Task: estimate the r2SCAN result for Cl on O's site in amorphous In-Ga-Zn oxide (In:Ga:Zn = 2:1:2) (at an O site originally bonded to Ga at 1.82 Å, In at 2.17 Å, In at 2.27 Å, In at 2.31 Å) (remark: a learned potential made the glass; not checked against measurements; one site in one model).
Answer: Fermi level, counted upwards from the conduction band minimum, at which the ion takes two electrons and parts into a neutral O vacancy and a distant ion (charge +1) 0.75 eV

Q: What does DD-r2SCAN give for Au on In's site in bixbyite In2O3 in Ia-3 (on the In site with 6 O neighbours at a mean 2.18 Å, net spin 0 μB at charge +2 and 1 μB at charge +1) (remark: one charge is never the lowest (negative U); the carrier changes its orbital on the way; such barriers missed their lab check, and real ones can be far lower)?
A: The non-radiative electron-capture barrier by Marcus theory, starting from charge state +2 is 0.03 eV.